DFT results

With r2SCAN molecular dynamics, we obtain for one impact of a neutral 50 eV Ar atom on (0001) surface of β-Si$_{3}$N$_{4}$ bearing 6.0 OH and 6.0 NH per nm² (θ = 0°, aim point 0.1 Å from the topmost Si atom, impact parameters 0.96 Å to O at 1.2 Å above the top and 1.84 Å to H at 1.1 Å above the top, T = 0 K) (remark: one trajectory, not a mean) a maximum depth d$_{max}$ of Ar below the topmost host atom (negative above it) of -0.91 Å, a minimum projectile–H separation during the impact of 1.89 Å, a minimum projectile–N separation during the impact of 1.88 Å, a minimum projectile–O separation during the impact of 1.56 Å, a minimum projectile–Si separation during the impact of 1.51 Å and a maximum Si recoil energy in the slab of 8.45 eV.